Calculations on CuNi3Y2As4 [P-4m2, #115] with DFT (r2SCAN) yield a bare conduction-electron plasma energy E_p of 3.59 eV, a lowest unscreened intraband plasma energy over electric-field directions of 3.07 eV, a ħω of the lowest plasmon of 17.54 eV, a solar absorptance at zero transmittance of 45 %, a daylight transmission at 10 nm thickness of 25 % and a spectral width of the hyperbolic regime of 0.00 eV.
Calculations on Co3Fe5 [P4/mmm, #123] with DFT (r2SCAN) yield a bare conduction-electron plasma energy E_p of 6.70 eV, a lowest unscreened intraband plasma energy over electric-field directions of 6.53 eV, a ħω of the lowest plasmon of 6.91 eV, a plasmonic figure of merit −ε′/ε″ at 633 nm of 0.10, a solar absorptance at zero transmittance of 38 % and a daylight transmission at 10 nm thickness of 26 %.
Calculations on Ni2IrPt [R-3m] with DFT (r2SCAN) yield a bare conduction-electron plasma energy E_p of 6.05 eV, a lowest unscreened intraband plasma energy over electric-field directions of 4.16 eV, a plasmonic figure of merit −ε′/ε″ at 633 nm of 0.81, a solar absorptance at zero transmittance of 23 %, a daylight transmission at 10 nm thickness of 17 % and a spectral width of the hyperbolic regime of 0.00 eV.
With DFT (r2SCAN), we obtain for IrMoTaZr [F-43m, #216] a bare conduction-electron plasma energy E_p of 3.38 eV, a ħω of the lowest plasmon of 14.49 eV, a solar absorptance at zero transmittance of 41 %, a daylight transmission at 10 nm thickness of 14 % and an average interband dielectric loss factor ε″ over the 800–2500 nm band of 35.
With DFT (r2SCAN), we obtain for BiAu2Ca3 [P-3m1, #164] a bare conduction-electron plasma energy E_p of 2.56 eV, a lowest unscreened intraband plasma energy over electric-field directions of 1.98 eV, a ħω of the lowest plasmon of 10.83 eV, a plasmonic figure of merit −ε′/ε″ at 633 nm of 0.30, a solar absorptance at zero transmittance of 45 % and a daylight transmission at 10 nm thickness of 33 %.
With DFT (r2SCAN), we obtain for TaLaSe3 [C2/m, #12] a bare conduction-electron plasma energy E_p of 1.92 eV, a lowest unscreened intraband plasma energy over electric-field directions of 0.86 eV, a ħω of the lowest plasmon of 16.88 eV, a solar absorptance at zero transmittance of 70 %, a daylight transmission at 10 nm thickness of 53 % and a spectral width of the hyperbolic regime of 0.38 eV.
With DFT (r2SCAN), we obtain for ordered BaMg0.5Zn0.5 [P4/mmm, #123] a bare conduction-electron plasma energy E_p of 3.83 eV, a lowest unscreened intraband plasma energy over electric-field directions of 3.23 eV, a ħω of the lowest plasmon of 7.91 eV, a plasmonic figure of merit −ε′/ε″ at 633 nm of 0.05, a solar absorptance at zero transmittance of 39 % and a daylight transmission at 10 nm thickness of 33 %.
With DFT (r2SCAN), we obtain for CuPd3La2Si4 [P-4m2, #115] a bare conduction-electron plasma energy E_p of 4.82 eV, a lowest unscreened intraband plasma energy over electric-field directions of 3.68 eV, a ħω of the lowest plasmon of 15.05 eV, a plasmonic figure of merit −ε′/ε″ at 633 nm of 0.09, a solar absorptance at zero transmittance of 42 % and a daylight transmission at 10 nm thickness of 36 %.
With DFT (r2SCAN), we obtain for Pd3Li2Ge [P-3m1, #164] a bare conduction-electron plasma energy E_p of 5.31 eV, a lowest unscreened intraband plasma energy over electric-field directions of 5.00 eV, a ħω of the lowest plasmon of 16.64 eV, a plasmonic figure of merit −ε′/ε″ at 633 nm of 0.67, a solar absorptance at zero transmittance of 34 % and a daylight transmission at 10 nm thickness of 37 %.
With DFT (r2SCAN), we obtain for Sr2ZnBiN [P4/mmm] a bare conduction-electron plasma energy E_p of 2.36 eV, a lowest unscreened intraband plasma energy over electric-field directions of 1.53 eV, a ħω of the lowest plasmon of 10.08 eV, a solar absorptance at zero transmittance of 58 %, a daylight transmission at 10 nm thickness of 41 % and a spectral width of the hyperbolic regime of 1.03 eV.
With DFT (r2SCAN), we obtain for IrNi2Sc [P4/mmm, #123] a bare conduction-electron plasma energy E_p of 4.88 eV, a lowest unscreened intraband plasma energy over electric-field directions of 4.58 eV, a ħω of the lowest plasmon of 11.49 eV, a solar absorptance at zero transmittance of 39 %, a daylight transmission at 10 nm thickness of 15 % and a spectral width of the hyperbolic regime of 0.00 eV.
With DFT (r2SCAN), we obtain for In4Ag4Ca3 [Immm, #71] a bare conduction-electron plasma energy E_p of 4.47 eV, a lowest unscreened intraband plasma energy over electric-field directions of 3.90 eV, a ħω of the lowest plasmon of 10.70 eV, a plasmonic figure of merit −ε′/ε″ at 633 nm of 0.39, a solar absorptance at zero transmittance of 34 % and a daylight transmission at 10 nm thickness of 27 %.
With r2SCAN+rVV10, we obtain for In3Sb [P63/mmc] a bare conduction-electron plasma energy E_p of 5.25 eV, a lowest unscreened intraband plasma energy over electric-field directions of 4.45 eV, a ħω of the lowest plasmon of 11.90 eV, a plasmonic figure of merit −ε′/ε″ at 633 nm of 1.1, a solar absorptance at zero transmittance of 18 % and a daylight transmission at 10 nm thickness of 9 %.
Calculations on AcAg2Zn3 [P6/mmm] with DFT (r2SCAN) yield a bare conduction-electron plasma energy E_p of 5.40 eV, a lowest unscreened intraband plasma energy over electric-field directions of 5.23 eV, a ħω of the lowest plasmon of 11.19 eV, a plasmonic figure of merit −ε′/ε″ at 633 nm of 0.33, a solar absorptance at zero transmittance of 32 % and a daylight transmission at 10 nm thickness of 23 %.
Calculations on Ta2MoMn [Fm-3m] with DFT (r2SCAN) yield a bare conduction-electron plasma energy E_p of 5.59 eV, a ħω of the lowest plasmon of 15.54 eV, a solar absorptance at zero transmittance of 41 %, a daylight transmission at 10 nm thickness of 16 % and an average interband dielectric loss factor ε″ over the 800–2500 nm band of 33.
Calculations on ScPdPtAu [I-4m2] with DFT (r2SCAN) yield a bare conduction-electron plasma energy E_p of 4.67 eV, a lowest unscreened intraband plasma energy over electric-field directions of 3.96 eV, a ħω of the lowest plasmon of 10.86 eV, a solar absorptance at zero transmittance of 46 %, a daylight transmission at 10 nm thickness of 20 % and a spectral width of the hyperbolic regime of 0.00 eV.
With DFT (r2SCAN), we obtain for Sc3Hf2N4 [C2/m] a bare conduction-electron plasma energy E_p of 2.99 eV, a lowest unscreened intraband plasma energy over electric-field directions of 2.66 eV, a ħω of the lowest plasmon of 13.63 eV, a solar absorptance at zero transmittance of 51 %, a daylight transmission at 10 nm thickness of 32 % and a spectral width of the hyperbolic regime of 0.00 eV.
With DFT (r2SCAN), we obtain for AlNiFeTa [F-43m, #216] a bare conduction-electron plasma energy E_p of 2.05 eV, a ħω of the lowest plasmon of 19.43 eV, an interband threshold energy E_ib of 0.57 eV, a solar absorptance at zero transmittance of 48 %, a daylight transmission at 10 nm thickness of 22 % and an average interband dielectric loss factor ε″ over the 800–2500 nm band of 21.
With DFT (r2SCAN), we obtain for GaAuZr2 [P4/mmm, #123] a bare conduction-electron plasma energy E_p of 5.03 eV, a lowest unscreened intraband plasma energy over electric-field directions of 3.74 eV, a ħω of the lowest plasmon of 14.80 eV, a plasmonic figure of merit −ε′/ε″ at 633 nm of 0.29, a solar absorptance at zero transmittance of 40 % and a daylight transmission at 10 nm thickness of 36 %.
Calculations on SrPd2P2 [I4/mmm] with DFT (r2SCAN) yield a bare conduction-electron plasma energy E_p of 4.95 eV, a lowest unscreened intraband plasma energy over electric-field directions of 4.39 eV, a ħω of the lowest plasmon of 14.69 eV, a solar absorptance at zero transmittance of 51 %, a daylight transmission at 10 nm thickness of 41 % and a spectral width of the hyperbolic regime of 0.05 eV.
Calculations on Pt2HfMg [P4/mmm, #123] with DFT (r2SCAN) yield a bare conduction-electron plasma energy E_p of 6.66 eV, a lowest unscreened intraband plasma energy over electric-field directions of 6.43 eV, a ħω of the lowest plasmon of 12.70 eV, a plasmonic figure of merit −ε′/ε″ at 633 nm of 0.51, a solar absorptance at zero transmittance of 35 % and a daylight transmission at 10 nm thickness of 40 %.
Calculations on Zn9Au3La [C2/m, #12] with DFT (r2SCAN) yield a bare conduction-electron plasma energy E_p of 4.58 eV, a lowest unscreened intraband plasma energy over electric-field directions of 4.20 eV, a ħω of the lowest plasmon of 11.87 eV, a plasmonic figure of merit −ε′/ε″ at 633 nm of 0.74, a solar absorptance at zero transmittance of 28 % and a daylight transmission at 10 nm thickness of 25 %.
With DFT (r2SCAN), we obtain for Al20V2Ce [Fd-3m, #227] a bare conduction-electron plasma energy E_p of 2.75 eV, a ħω of the lowest plasmon of 16.26 eV, a plasmonic figure of merit −ε′/ε″ at 633 nm of 0.58, a solar absorptance at zero transmittance of 29 %, a daylight transmission at 10 nm thickness of 17 % and an average interband dielectric loss factor ε″ over the 800–2500 nm band of 87.
With DFT (r2SCAN), we obtain for Ga5CoZr3 [P-62m, #189] a bare conduction-electron plasma energy E_p of 3.18 eV, a lowest unscreened intraband plasma energy over electric-field directions of 2.95 eV, a ħω of the lowest plasmon of 16.24 eV, a solar absorptance at zero transmittance of 48 %, a daylight transmission at 10 nm thickness of 19 % and a spectral width of the hyperbolic regime of 0.00 eV.